Calculated properties

## gas-phase ligand-exchange reaction Ta(CH<sub>3</sub>)<sub>2</sub>I<sub>3</sub> + Al(CH<sub>3</sub>)<sub>3</sub> → Ta(CH<sub>3</sub>)<sub>3</sub>I<sub>2</sub> + Al(CH<sub>3</sub>)<sub>2</sub>I
collision-limit rate theory on r2SCAN-D4//ωB97X-D3(BJ) results
remark: not checked against measurements; no saddle was found, and the real rate may be far lower; one step's saddle wasn't found in DFT
log10 of an upper bound on the rate constant in cm³ molecule⁻¹ s⁻¹ (100 °C, high-pressure limit): -9.6
log10 of an upper bound on the rate constant in cm³ molecule⁻¹ s⁻¹ (200 °C, high-pressure limit): -9.5
log10 of an upper bound on the rate constant in cm³ molecule⁻¹ s⁻¹ (300 °C, high-pressure limit): -9.5
log10 of an upper bound on the rate constant in cm³ molecule⁻¹ s⁻¹ (400 °C, high-pressure limit): -9.4

## gas-phase ligand exchange Sb(N(CH3)2)3 + AlCl3 → Sb(N(CH3)2)2Cl + Al(N(CH3)2)Cl2
collision theory for hard spheres 5 Å across results
remark: not checked against measurements; no saddle was found, and the real rate may be far lower; the pair may be trapped as a complex
log10 of an upper bound on the rate constant in cm³ molecule⁻¹ s⁻¹ (100 °C, high-pressure limit): -9.6
log10 of an upper bound on the rate constant in cm³ molecule⁻¹ s⁻¹ (200 °C, high-pressure limit): -9.6
log10 of an upper bound on the rate constant in cm³ molecule⁻¹ s⁻¹ (300 °C, high-pressure limit): -9.5
log10 of an upper bound on the rate constant in cm³ molecule⁻¹ s⁻¹ (400 °C, high-pressure limit): -9.5

## gas-phase ligand-exchange reaction WH<sub>2</sub>(O)Cl<sub>2</sub> + BH<sub>3</sub> → WH<sub>3</sub>(O)Cl + BH<sub>2</sub>Cl
collision-limit rate theory on PW6B95-D3(BJ)//ωB97X-D3(BJ) results
remark: not checked against measurements; no saddle was found, and the real rate may be far lower
log10 of an upper bound on the rate constant in cm³ molecule⁻¹ s⁻¹ (100 °C, high-pressure limit): -9.5
log10 of an upper bound on the rate constant in cm³ molecule⁻¹ s⁻¹ (200 °C, high-pressure limit): -9.4
log10 of an upper bound on the rate constant in cm³ molecule⁻¹ s⁻¹ (300 °C, high-pressure limit): -9.3
log10 of an upper bound on the rate constant in cm³ molecule⁻¹ s⁻¹ (400 °C, high-pressure limit): -9.3

## gas-phase ligand-exchange reaction TiH<sub>2</sub>Br<sub>2</sub> + AlH<sub>3</sub> → TiH<sub>3</sub>Br + AlH<sub>2</sub>Br
collision-limit rate theory on CCSD(T)//ωB97X-D3(BJ) results
remark: not checked against measurements; no saddle was found, and the real rate may be far lower; the pair may lose H2 instead; one step's saddle wasn't found in DFT; the pair may be trapped as a complex
log10 of an upper bound on the rate constant in cm³ molecule⁻¹ s⁻¹ (100 °C, high-pressure limit): -16.7
log10 of an upper bound on the rate constant in cm³ molecule⁻¹ s⁻¹ (200 °C, high-pressure limit): -15.0
log10 of an upper bound on the rate constant in cm³ molecule⁻¹ s⁻¹ (300 °C, high-pressure limit): -13.8
log10 of an upper bound on the rate constant in cm³ molecule⁻¹ s⁻¹ (400 °C, high-pressure limit): -13.0

## protonolysis reaction RhClF<sub>2</sub>(g) + HF(g) → RhF<sub>3</sub>(g) + HCl(g)
collision-limit rate theory on r2SCAN-D4//ωB97X-D3(BJ) results
remark: the same calculation in ωB97M-V missed its lab check on rates; no saddle was found, and the real rate may be far lower
log10 of an upper bound on the rate constant in cm³ molecule⁻¹ s⁻¹ (100 °C, high-pressure limit): -20.3
log10 of an upper bound on the rate constant in cm³ molecule⁻¹ s⁻¹ (200 °C, high-pressure limit): -17.9
log10 of an upper bound on the rate constant in cm³ molecule⁻¹ s⁻¹ (300 °C, high-pressure limit): -16.3
log10 of an upper bound on the rate constant in cm³ molecule⁻¹ s⁻¹ (400 °C, high-pressure limit): -15.2

## the gas-phase protolysis Al(CH3O)F2 + CH3OH → Al(CH3O)2F + HF
collision-limit rate theory on PBE0-D3(BJ)//ωB97X-D3(BJ) results
remark: the same calculation in ωB97M-V missed its lab check on rates; no saddle was found, and the real rate may be far lower; the pair may be trapped as a complex
log10 of an upper bound on the rate constant in cm³ molecule⁻¹ s⁻¹ (100 °C, high-pressure limit): -16.4
log10 of an upper bound on the rate constant in cm³ molecule⁻¹ s⁻¹ (200 °C, high-pressure limit): -15.1
log10 of an upper bound on the rate constant in cm³ molecule⁻¹ s⁻¹ (300 °C, high-pressure limit): -14.2
log10 of an upper bound on the rate constant in cm³ molecule⁻¹ s⁻¹ (400 °C, high-pressure limit): -13.6

## protonolysis reaction ScBr<sub>2</sub>I(g) + HI(g) → ScBrI<sub>2</sub>(g) + HBr(g)
collision-limit rate theory on CCSD(T)//ωB97X-D3(BJ) results
remark: the same calculation in ωB97M-V missed its lab check on rates; no saddle was found, and the real rate may be far lower
log10 of an upper bound on the rate constant in cm³ molecule⁻¹ s⁻¹ (100 °C, high-pressure limit): -11.2
log10 of an upper bound on the rate constant in cm³ molecule⁻¹ s⁻¹ (200 °C, high-pressure limit): -10.8
log10 of an upper bound on the rate constant in cm³ molecule⁻¹ s⁻¹ (300 °C, high-pressure limit): -10.6
log10 of an upper bound on the rate constant in cm³ molecule⁻¹ s⁻¹ (400 °C, high-pressure limit): -10.4

## the gas-phase protolysis NiClI + HI → NiI2 + HCl
collision theory for hard spheres 5 Å across results
remark: not checked against measurements; no saddle was found, and the real rate may be far lower
log10 of an upper bound on the rate constant in cm³ molecule⁻¹ s⁻¹ (100 °C, high-pressure limit): -9.6
log10 of an upper bound on the rate constant in cm³ molecule⁻¹ s⁻¹ (200 °C, high-pressure limit): -9.6
log10 of an upper bound on the rate constant in cm³ molecule⁻¹ s⁻¹ (300 °C, high-pressure limit): -9.5
log10 of an upper bound on the rate constant in cm³ molecule⁻¹ s⁻¹ (400 °C, high-pressure limit): -9.5